Calculations on monoclinic ordered PbSe0.6Te0.4 (110) (#12) (thickness t = 8.3 Å) with DFT (PBEsol) yield a calculated smallest direct gap of 0.892 eV.

With HSE06@PBE, we obtain for cubic K2Te (111) (#225) (thickness t = 19.0 Å) a calculated smallest direct gap of 2.814 eV.

Calculations on tetragonal ordered InAs0.8Sb0.2 (100) (#119) (thickness t = 8.8 Å) with DFT-LDA yield a calculated smallest direct gap of 0.706 eV.

With DFT (PBE), we obtain for tetragonal Zn2GeO4 (#122) a calculated smallest direct gap of 2.065 eV. In experiments on Zn2GeO4 (willemite, R-3), the band gap is 4.6 eV.

Calculations on monoclinic Li2ScBiS4 (010) (#12) (thickness t = 3.8 Å) with DFT (PBE) yield a calculated smallest direct gap of 2.888 eV.

Calculations on a (0001)-oriented film of Al2O3 (thickness of about 9 Å, with substitution of the outermost Al by Ga) with optB88-vdW yield a calculated smallest direct gap of 4.060 eV.

Calculations on the (010) surface of Si3Ge2Sn (Imm2) (8.1 Å film, hydrogen-capped) with DFT (PBEsol) yield a calculated smallest direct gap of 0.807 eV.

Calculations on a two-dimensional crystal of monoclinic Sb2OTe2 (#12) (1L) with hybrid DFT (HSE06) yield a calculated smallest direct gap of 1.498 eV.